Calculated properties

ScMn2B6 in Immm, no. 71, spins ferromagnetic by DFT-r2SCAN → magnetization M 0.31 μB/atom
TlTe2 in C2/m by PET-OMAD-S (machine-learned potential) → lowest zone-center optical phonon frequency (negative if imaginary) 31.95 1/cm
Mn3Ru4Zn in R-3m, no. 166 by DFT-r2SCAN (remark: doubtful) → formation energy per atom -0.10 eV per atom
C5H8Te3 in C2/c, no. 15 by rVV10 → V/N 15.0 Å3/atom
YSbO4 in I41/amd by DFT-r2SCAN → c13 92.80 GPa, c33 287.6 GPa, c44 55.35 GPa, Poisson's ratio (Hill) 0.337, longitudinal sound velocity vl (polycrystalline) 6.213 km s⁻¹, S-wave velocity of the polycrystalline material 3.081 km s⁻¹
TiSn2NbSe8 in P3m1, no. 156, -2% biaxial strain in the (0001) plane by r²SCAN+rVV10 → average DOS within approximately ±0.4 eV of the Fermi level 0.265 states/eV per atom, strain energy per atom 9.191 meV per atom, mean biaxial stress (tension positive) -3.129 GPa
CaAgTeF in P4/nmm, +1% uniaxial strain along [001] by DFT-HSE06 → electron band mass 0.24 m₀
Ta2MoFe in Fm-3m, no. 225 by DFT-r2SCAN → formation energy per atom -0.07 eV per atom
GaBSb2 in R3m, no. 160 by SCAN → average DOS within approximately ±0.2 eV of the Fermi level 0.052 states/eV per atom
Sc6GaAl in P-6m2 by MACE-MPA-0 (machine-learned potential) → incompressibility 59 GPa
Nb2Se3 in P21/m, no. 11, +2.4% biaxial strain in the (100) plane by TM → average DOS within approximately ±0.2 eV of the Fermi level 0.530 states/eV per atom
CuCN in P6mm, no. 183, +2.4% biaxial strain in the (11-20) plane, other dimensions held by DFT-r2SCAN (remark: doubtful) → strain energy per atom 16.56 meV per atom